compound, case, theory, remark, solute segregation energy to the energetically preferred site from a substitutional site in bulk MoSi2 (negative if bound) [eV]
C substituting for Si at the coincidence interface of tetragonal MoSi2(110) with bcc Ta(110), "one solute atom per 1.06 nm², matched at 3:7 surface cells, rotated by 24.7°, Ta strained by 1.4% and -3.1%", PBEsol, "not checked against measurements; an idealized interface, with no sites tried inside the Ta; the solute relaxes over 1 Å off that site", -1.66